First-principles data

* Ru(0001), with a full layer of H in fcc hollows, surface Ru atom (bonded to 3 H and 9 Ru, and to C of the adsorbate; level with the adsorbate-free surface's top heavy atom) beside intact adsorbed C2H2, coverage 0.99 per nm²: r²SCAN+rVV10 (remark: at best metastable, as a reacted form is lower; a bond of the surface opens) shortest bond length Ru-H 1.93 Å, longest bond length Ru-H 2.05 Å, shortest bond length Ru-Ru 2.58 Å, longest bond length Ru-Ru 2.72 Å, bond length Ru-C (to the adsorbate) 2.57 Å